DFT results

Within HSE, LiAg2PdCl6 (space group P1) is found to have a computed electronic band gap of 1.60 eV.
Al1 F6 Li1 Ni1 (space group P4₂nm) was studied in HSE, where its computed electronic band gap equals 6.64 eV.
Ca1 Mn4 O8 (space group P1̄) was studied in HSE, where its computed electronic band gap equals 2.28 eV.
K3 La3 O8 Zr1 (space group R3̄m) was studied in HSE, where its computed electronic band gap equals 5.01 eV.
Ca4 N5 Re1 (space group I4) was studied in HSE, where its computed electronic band gap equals 2.48 eV.
C₁₂H₁₀Br₂N₂Zn (space group P1̄) was studied in r2SCAN+rVV10, where its computed electronic band gap equals 2.58 eV.
Br1 Cd3 I2 P1 (space group Pm) was studied in HSE, where its computed electronic band gap equals 2.19 eV.
Within r2SCAN+rVV10, C12H12BiI3N2 (space group P-1) is found to have a computed electronic band gap of 2.67 eV.
Within HSE, Cl12 Mg5 Zn1 (space group C2/m) is found to have a computed electronic band gap of 6.51 eV.
Within r²SCAN, Ni2Rh4IrPt2 (space group C2/m) is found to have a computed electronic band gap of 0.00 eV.
Within HSE, Sr2NpO4 (space group Pbam) is found to have a computed electronic band gap of 3.21 eV.
C24H16Cl4Cu2FeN8 (space group P-1) was studied in HSE, where its computed electronic band gap equals 3.06 eV.
Within HSE, Br6 Cs2 Ni1 Rb1 (space group P3̄m1) is found to have a computed electronic band gap of 0.00 eV.
Within HSE, Ac1 Be2 H8 Na1 (space group P3̄) is found to have a computed electronic band gap of 4.97 eV.
Within r2SCAN+rVV10, Bi3 La8 Sb3 (space group C2) is found to have a computed electronic band gap of 0.00 eV.
La2 N1 Te1 (space group P4/nmm) was studied in r2SCAN+rVV10, where its computed electronic band gap equals 0.00 eV.